{"compound": "Ir(MeCp)(cod) adsorbed on Ir(100)", "system": "cod: 1,5-cyclooctadiene", "method": "rev-vdW-DF2", "remark": "this method missed its lab check", "energy of adsorption (negative = exothermic) [eV]": -1.70, "E_f [reference phases: Ir(s), CH₄(g), H₂(g)] [eV]": 13.09}
{"compound": "PtF3 adsorbed on Si-terminated PtSi(011) (axes b < a < c) precovered with 12.7 Pt per nm²", "system": "1.58 nm² cell", "method": "r2SCAN+rVV10//rev-vdW-DF2", "remark": "the same calculation in rev-vdW-DF2 missed its lab check on clean surfaces; the surface itself rearranges; a bond is so stretched that an adsorbate may be little more than its pieces; the layer rearranges into a lower form than its reference; an adsorbed state may be short-lived; the layer has a lower arrangement that the search missed; the layer is metastable", "energy of adsorption (negative = exothermic) [eV]": -4.49}
{"compound": "IrF₆ adsorbed on (110)-oriented, Al/Ir-terminated IrAl after prior adsorption of 6.8 CH₃ per nm²", "system": "1.02 nm² cell", "method": "rev-vdW-DF2", "remark": "this method missed its lab check on clean surfaces; an adsorbed state may be short-lived", "energy of adsorption (negative = exothermic) [eV]": -3.82}
{"compound": "OH adsorbed on a bare GaP(110) slab", "system": "coverage 0.80 per nm², intact", "method": "RPBE-D3//r2SCAN+rVV10", "remark": "the same calculation in r2SCAN+rVV10 missed its lab check", "adsorption energy, defined as E(adsorbate/surface) − E(surface) − E(free adsorbate) [eV]": -2.34}